formula, symmetry, functional, remark, "E − E(P63mc, form 1) [meV per atom]"
3C-carborundum, "F-43m, cubic", DFT-LDA, doubtful: it includes the strain energy of another functional's geometry, -0.59